Calculated properties

According to r²SCAN, Ni7SbAs2 (space group #139) has a N(EF) including spin-orbit coupling of 0.66 per eV per atom. At the r²SCAN level, SnCu3S4 (space group #215) shows a N(EF) including spin-orbit coupling of 0.51 per eV per atom. At the r²SCAN level, ZnPt6Pd2 (space group #136) shows a N(EF) including spin-orbit coupling of 0.98 per eV per atom. At the r²SCAN level, Ir5CoFe6 (space group #71) shows a N(EF) including spin-orbit coupling of 0.74 per eV per atom and an atomization energy per atom with SOC of 5.50 eV/atom.